DFT results

Compound  System  Functional  Remark  Result
gaseous SbHF  name: fluorohydridoantimony  CCSD(T)//ωB97X-D3(BJ)  not checked against measurements  first vertical ionization energy 8.65 eV; adiabatic IP 8.61 eV; vertical electron affinity (VEA) 1.29 eV; EA_ad 1.39 eV; first VDE of the corresponding monoanion 1.44 eV
gaseous Ru(C6H6)(C4H6)  name: (benzene)(butadiene)ruthenium  r2SCAN-D4//ωB97X-D3(BJ)  not checked against measurements  first vertical ionization energy 6.86 eV; adiabatic IP 6.34 eV
gaseous Sn(SiH3)2  name: bis(silyl)tin  PBE0-D3(BJ)//ωB97X-D3(BJ)  not checked against measurements  first vertical ionization energy 8.17 eV; ionization energy (adiabatic, cation rearranged) 7.31 eV; vertical electron affinity (VEA) 1.76 eV; EA_ad 1.95 eV; first VDE of the corresponding monoanion 2.04 eV
gaseous SiBr2I2  name: dibromodiiodosilane  ωB97M-V//ωB97X-D3(BJ)  -  first vertical ionization energy 9.65 eV
gaseous GeF3(OH)  name: trifluoro(hydroxy)germane  ωB97M-V//ωB97X-D3(BJ)  not checked against measurements  first vertical ionization energy 13.60 eV; adiabatic IP 12.55 eV; EA_ad 1.12 eV; first VDE of the corresponding monoanion 3.39 eV
gaseous Sn(vinyl)2  name: divinyltin  PBE0-D3(BJ)//ωB97X-D3(BJ)  not checked against measurements  first vertical ionization energy 7.99 eV; adiabatic IP 7.61 eV; vertical electron affinity (VEA) 0.95 eV; EA_ad 1.10 eV; first VDE of the corresponding monoanion 1.08 eV
gaseous PtBr4  name: platinum tetrabromide  CCSD(T)//ωB97X-D3(BJ)  not checked against measurements; a ground state's spin is unsure  first vertical ionization energy 9.87 eV; adiabatic IP 9.57 eV; vertical electron affinity (VEA) 4.72 eV; EA_ad 4.85 eV
gaseous SiMe2(NMe2)2  name: bis(dimethylamino)dimethylsilane  r2SCAN-D4//ωB97X-D3(BJ)  not checked against measurements  first vertical ionization energy 7.30 eV; adiabatic IP 6.81 eV
gaseous WOCl4  name: tetrachlorooxotungsten  B2GP-PLYP-D3(BJ)//ωB97X-D3(BJ)  not checked against measurements  first vertical ionization energy 10.86 eV; adiabatic IP 10.31 eV; vertical electron affinity (VEA) 3.27 eV; EA_ad 3.51 eV; first VDE of the corresponding monoanion 3.68 eV
gaseous SOF2  name: thionyl fluoride  PBE0-D3(BJ)//ωB97X-D3(BJ)  not checked against measurements  first vertical ionization energy 12.45 eV; adiabatic IP 12.01 eV; first VDE of the corresponding monoanion 3.61 eV
gaseous SeBr3  name: selenium tribromide  ωB97M-V//ωB97X-D3(BJ)  not checked against measurements  first vertical ionization energy 8.97 eV; adiabatic IP 7.84 eV; vertical electron affinity (VEA) 3.08 eV; EA_ad 3.94 eV; first VDE of the corresponding monoanion 4.37 eV
gaseous HfCpCl3  name: trichloro(cyclopentadienyl)hafnium  PBE0-D3(BJ)//ωB97X-D3(BJ)  not checked against measurements  first vertical ionization energy 9.59 eV; adiabatic IP 9.20 eV; vertical electron affinity (VEA) 0.32 eV; EA_ad 0.70 eV; first VDE of the corresponding monoanion 1.16 eV